Formula  Space group  Case  Method  Remark  Result
PtTeSe$_4$  -  freestanding sheet  r²SCAN  -  ionization potential 5.24 eV
GaAg$_2$ScS$_4$  No. 82  substitutional lead on the gallium site, 1 of 5 replaced  r²SCAN  -  substitution energy 1.85 eV
Sn$_2$In$_2$Mg$_5$  No. 12  -  r²SCAN  -  shortest distance between two atoms 3.032 Å
Bi$_2$MgTe$_4$  No. 166  -  PET-OMat-S+D3(BJ) (machine-learned potential)  without LO-TO splitting  highest zone-center phonon 206 cm-1